Simulation summary

Q: What does r2SCAN+rVV10 give for one Mo adatom at the A step of Al(111), the step with a square microfacet (remark: the adatom is metastable, as it's lower once it enters or rearranges the surface)?
A: The step attachment energy at the ascending step edge, relative to the terrace (negative if bound to the step) is -1.521 eV.

Task: estimate the r2SCAN+rVV10 result for an isolated Cr adatom at a close-packed step edge of Ag(100).
Answer: step attachment energy at the ascending step edge, relative to the terrace (negative if bound to the step) -0.397 eV

Q: What does r2SCAN+rVV10 give for one Mn adatom at the A step of Mg(0001), the step with a square microfacet (remark: the adatom is metastable, as it's lower once it enters or rearranges the surface)?
A: The step attachment energy at the ascending step edge, relative to the terrace (negative if bound to the step) is -0.857 eV.

Q: What does PBEsol give for a single Ta adatom at a B step (with a triangular microfacet) of Ru(0001)?
A: The step attachment energy at the ascending step edge, relative to the terrace (negative if bound to the step) is -0.851 eV.

Task: estimate the PBEsol result for an isolated Co adatom at a close-packed step edge of Au(100).
Answer: step attachment energy at the ascending step edge, relative to the terrace (negative if bound to the step) -0.186 eV

Task: estimate the PBEsol result for one Ir adatom at the A step of Ti(0001), the step with a square microfacet (remark: the adatom is metastable, as it's lower once it enters or rearranges the surface; the program warned about an electronic state).
Answer: step attachment energy at the ascending step edge, relative to the terrace (negative if bound to the step) -0.605 eV